First-principles data

Calculations on BaGeIrO₆ (space group P312, trigonal) with r2SCAN and HSE06 yield a largest longitudinal component of the piezoelectric stress tensor in any direction of 0.31 C/m², a longitudinal d_max of 3.0 pC/N, a largest shear component of the piezoelectric strain tensor of 5.9 pC/N, a hydrostatic piezoelectric strain coefficient (magnitude) of 0.0 pC/N, a maximum longitudinal piezoelectric voltage coefficient of 20.4 mV m/N and a max. coupling kt² of 0.3 %.
With r2SCAN, we obtain for BaGaAsO (space group P6₃mc, hexagonal) a largest longitudinal component of the piezoelectric stress tensor in any direction of 0.38 C/m², a longitudinal d_max of 4.9 pC/N, a largest shear component of the piezoelectric strain tensor of 10.7 pC/N, a hydrostatic piezoelectric strain coefficient (magnitude) of 3.4 pC/N, a maximum longitudinal piezoelectric voltage coefficient of 43.0 mV m/N and a max. coupling kt² of 1.4 %.
Calculations on Ga₂AlAsTe₃ (space group Cm, monoclinic) with r2SCAN+rVV10 and r2SCAN yield a largest longitudinal component of the piezoelectric stress tensor in any direction of 0.25 C/m², a longitudinal d_max of 3.3 pC/N, a largest shear component of the piezoelectric strain tensor of 5.7 pC/N, a hydrostatic piezoelectric strain coefficient (magnitude) of 3.7 pC/N, a maximum longitudinal piezoelectric voltage coefficient of 31.0 mV m/N and a max. coupling kt² of 0.7 %.
Calculations on KCoPO₄·H₂O (space group Pc, monoclinic) with r2SCAN+U and HSE06 yield a largest longitudinal component of the piezoelectric stress tensor in any direction of 0.37 C/m², a longitudinal d_max of 4.9 pC/N, a largest shear component of the piezoelectric strain tensor of 8.4 pC/N, a hydrostatic piezoelectric strain coefficient (magnitude) of 4.8 pC/N, a maximum longitudinal piezoelectric voltage coefficient of 80.7 mV m/N and a max. coupling kt² of 2.6 %.
With r2SCAN and PBEsol+U, we obtain for silver chromium diselenide (AgCrSe₂) (space group R3m, rhombohedral) a largest longitudinal component of the piezoelectric stress tensor in any direction of 0.24 C/m², a longitudinal d_max of 2.8 pC/N, a largest shear component of the piezoelectric strain tensor of 5.2 pC/N, a hydrostatic piezoelectric strain coefficient (magnitude) of 0.6 pC/N, a maximum longitudinal piezoelectric voltage coefficient of 16.9 mV m/N and a max. coupling kt² of 0.3 %.
Calculations on Cd₃BeS₄ (space group I-42m, tetragonal) with r2SCAN yield a largest longitudinal component of the piezoelectric stress tensor in any direction of 0.28 C/m², a longitudinal d_max of 4.2 pC/N, a largest shear component of the piezoelectric strain tensor of 7.9 pC/N, a hydrostatic piezoelectric strain coefficient (magnitude) of 0.0 pC/N, a maximum longitudinal piezoelectric voltage coefficient of 51.0 mV m/N and a max. coupling kt² of 0.9 %.
With r2SCAN+rVV10 and r2SCAN, we obtain for ordered Hg₀.₂Cd₀.₈Te (space group R3m, rhombohedral) a largest longitudinal component of the piezoelectric stress tensor in any direction of 0.11 C/m², a longitudinal d_max of 2.8 pC/N, a largest shear component of the piezoelectric strain tensor of 4.8 pC/N, a hydrostatic piezoelectric strain coefficient (magnitude) of 0.0 pC/N, a maximum longitudinal piezoelectric voltage coefficient of 26.7 mV m/N and a max. coupling kt² of 0.2 %.
With r2SCAN+U and HSE06, we obtain for MgW₂O₆ (space group Pmn2₁, orthorhombic) a largest longitudinal component of the piezoelectric stress tensor in any direction of 2.77 C/m², a longitudinal d_max of 12.6 pC/N, a largest shear component of the piezoelectric strain tensor of 28.8 pC/N, a hydrostatic piezoelectric strain coefficient (magnitude) of 8.6 pC/N, a maximum longitudinal piezoelectric voltage coefficient of 39.6 mV m/N and a max. coupling kt² of 8.6 %.